{"formula": "bare Ru(0001) vs. a-InGaZnO4 (6.9 OH/nm²)", "case": "initial uptake of tricarbonyl(2,3-dimethylbutadiene)ruthenium with no inhibitor, p_precursor = 10 Pa", "xc": "transition-state theory on rev-vdW-DF2//r2SCAN+rVV10 (no better than guessing on published processes)", "remark": "this method missed its lab check on sticking probabilities; first steps on ideal surfaces, not a film's selectivity; one patch of a glass that a learned potential made; the limits are for a further step that takes 1 s or no time; the slab has a lower form; this approach missed its lab check on selectivity; uptake on Ru(0001) may be too high", "minimum log10 ratio of the uptake rate on Ru(0001) to that on InGaZnO4 at 150 °C": 9.4, "minimum log10 ratio of the uptake rate on Ru(0001) to that on InGaZnO4 at 250 °C": 8.8, "minimum log10 ratio of the uptake rate on Ru(0001) to that on InGaZnO4 at 350 °C": 8.4, "orders of magnitude by which uptake on Ru(0001) is faster than on InGaZnO4 at 150 °C, upper limit": 14.6, "orders of magnitude by which uptake on Ru(0001) is faster than on InGaZnO4 at 250 °C, upper limit": 13.1, "orders of magnitude by which uptake on Ru(0001) is faster than on InGaZnO4 at 350 °C, upper limit": 11.8}